Computed values

r2SCAN meta-GGA gives the recoil ejection of ZrBr3 from the surface of monoclinic-phase ZrO2 (-111), bare prior to replacing O with 2 Br (6.8 per square nanometre) (kick along the outward normal to the group ZrBr3 as a whole, which has 3 Zr-Br bonds to the surface and whose Zr lies 2.12 Å below the highest atom, 1.33 nm² cell at 0 K) (remark: on a coarse k-mesh that may miss the band edges) a calculated pre-kick E_gap of the slab of 2.97 eV. r2SCAN meta-GGA predicts that the recoil ejection of H from the surface of Si0.5Ge0.5(100)-(2×1):H surface (initially one H per dimer atom) with HF added at a coverage of 2.4 nm⁻² (kick along the outward normal to the H atom, which has 1 H-Ge bond to the surface and lies 1.66 Å below the highest atom, 1.22 nm² cell at 0 K) (remark: on a coarse k-mesh that may miss the band edges) has a calculated pre-kick E_gap of the slab of 1.86 eV. r2SCAN meta-GGA gives the (101) TiO2 surface (space group P4_2/mnm, No. 136) (rutile-type structure, 17.4 Å slab, relaxed in the 1×1 cell, cut between atomic planes 0.97 Å apart, with O outermost on both sides) (remark: may depend on the slab's thickness; on a k-mesh that may miss the band edges) a calculated slab band gap including surface states of 2.32 eV. r2SCAN meta-GGA predicts that the recoil ejection of Cl from the surface of p(2×2)-reconstructed Si(100) slab (initially adsorbate-free, tilted dimers) with Cl added at a surface density of 8.5 nm⁻² (kick along the outward normal to the Cl atom, which has 1 Cl-Si bond to the surface and is outermost, 1.18 nm² cell at 0 K) (remark: on a coarse k-mesh that may miss the band edges) has a calculated pre-kick E_gap of the slab of 1.01 eV. r2SCAN meta-GGA predicts that the recoil ejection of SiF from the surface of α-cristobalite SiO2(101) with 4.9 F per nm² (kick 25° from the outward normal at a random open azimuth to the group SiF as a whole, which has 3 Si-O bonds to the surface and whose Si lies 1.45 Å below the highest atom, 1.63 nm² cell at 0 K) (remark: on a coarse k-mesh that may miss the band edges) has a calculated pre-kick E_gap of the slab of 7.09 eV. r2SCAN meta-GGA predicts that the recoil ejection of SiCl(NH2) from the surface of rearranged form of amorphous Si3N4 with NH2 and NH, then modified (added HCl: 3.4 per nm²) (kick along the outward normal to the group SiCl(NH2) as a whole, which has 2 Si-N bonds to the surface and whose Si lies 1.89 Å below the highest atom, 1.16 nm² cell at 0 K) (remark: a learned potential made the glass; on a coarse k-mesh that may miss the band edges) has a calculated pre-kick E_gap of the slab of 4.45 eV.